[HSE06] a Ga dangling bond (backed by two As and one O) near the interface of Al2O3 on cation-terminated In0.5Ga0.5As(001), 0.4 Å into the In0.5Ga0.5As from interface 1, the upper cation-terminated (001) face of In0.5Ga0.5As against Al2O3 (remark: one site in one model; shallow levels aren't counted): thermodynamically stable charge state for all Fermi levels in the In0.5Ga0.5As gap = 1 e